Simulation summary

At the r2SCAN meta-GGA level, an interstitial H atom near the interface of Al0.5Ga0.5N strained in-plane to GaN(0001) (2.4 Å into the Al0.5Ga0.5N from interface 1, the Ga face, (0001), of GaN against Al0.5Ga0.5N, bonded to 1 N at charge +1, bonded to 2 Al + 1 Ga at charge -1) (remark: one site in one model; its depth differs with its charge; the same calculation in HSE06 missed its lab check) shows a +1/-1 CTL relative to the GaN VBM of 2.19 eV.
According to ωB97M-V//ωB97X-D3(BJ), the gas-phase dissociation SiMe(vinyl)⁺ → SiMe⁺ + C2H3 (remark: not checked against measurements) has a ΔE of dissociation at 0 K of 2.77 eV.
According to optB88-vdW//r2SCAN+rVV10, the reaction [C4H10O3Si]H* + Ru(EtCp)2 → [C4H10O3Si]Ru(EtCp)* + EtCpH (Ru(EtCp)2 = bis(ethylcyclopentadienyl)ruthenium) at a full inhibitor layer of butyltrihydroxysilane (bound by Si(nBu)(OH)3 → SiC4H11O3* + H*; 2.8 per nm²) on SiOCH, modeled as methylated amorphous SiO2 with 2.8 Si-CH3 and 1.4 OH per nm² (surface cell area 1.45 nm²) (remark: not checked against measurements; one patch of a glass that a learned potential made; the slab may have a lower form) has a TS energy relative to separated reactants of 1.27 eV, an activation barrier from the adsorbed state of 2.36 eV, a ΔEr for forming the adsorbed products from the non-interacting reactants of 0.22 eV and a reaction energy between isolated reactants and isolated products of 1.87 eV.
According to r2SCAN on r2SCAN+rVV10 geometries, an N atom (in C6H18N3Si; bonded to 2 C and Si; N-C 1.47 to 1.48 Å, N-Si 1.79 Å) of reacted SiH(NMe2)3 (split into C6H18N3Si (on Si) and H (on Ni)) on bare NiSi(010), in the setting Pnma, whose b is the shortest axis (coverage 0.89 per nm²) (remark: the thin slab distorts; the surface is metastable, as it has a lower form; other products may be lower) has a ground-state QTAIM charge of N of -1.48 e, a final-state Bader charge of N, including the core-hole charge of -1.31 e and a screening electrons gained by the adsorbate with the core hole (Bader count, which overstates charge transfer) of 0.62.
At the rev-vdW-DF2 level, the reaction Ti(CH3)2* + H* → Ti(CH3)* + CH4* on Al-terminated Al3Ti(110) (remark: this method puts whole depositions too far uphill) shows a ΔrE for separately adsorbed species of 0.18 eV.
At the ωB97M-V/SMD//B3LYP-D4 with no outer waters level, the aqueous conversion of [HfCl(OH)2(H2O)4]⁺ (pentagonal bipyramidal, singlet) to [HfCl(OH)2(H2O)3]⁺ (octahedral, singlet) (any H2O consumed or released counted as liquid water) (remark: not checked against measurements) shows a standard-state Gibbs free energy change (25 °C) of -9.8 kJ mol⁻¹.
According to binary-encounter-Bethe (BEB) theory on Hartree-Fock orbitals with an ωB97M-V threshold, gaseous PO(OH) (name: hydroxooxophosphorus) (remark: not checked against measurements) has a k_ion (Maxwellian electrons, kBT = 2 eV) of 6.3e-17 m³/s, a k_ion (Maxwellian electrons, kBT = 3 eV) of 6.5e-16 m³/s, a k_ion (Maxwellian electrons, kBT = 5 eV) of 5.2e-15 m³/s and a k_ion (Maxwellian electrons, kBT = 10 eV) of 3.2e-14 m³/s.
According to transition-state theory on RPBE//r2SCAN+rVV10, the reaction SiH3Cl(g) → SiH3* + Cl* (dissociative adsorption) at two neighbouring top atoms (bare Si and bare Si) on otherwise H-passivated Si(111) surface (1.15 nm² supercell) (remark: r2SCAN+rVV10 missed its lab check on barriers) has a common logarithm of the barrier-crossing frequency per free site, in s⁻¹, from the gas at 1 Torr and 400 °C of -1.0, a common logarithm of the barrier-crossing frequency per free site, in s⁻¹, from the gas at 1 Torr and 600 °C of -0.2, a common logarithm of the barrier-crossing frequency per free site, in s⁻¹, from the gas at 1 Torr and 800 °C of 0.3 and a common logarithm of the barrier-crossing frequency per free site, in s⁻¹, from the gas at 1 Torr and 1000 °C of 0.7.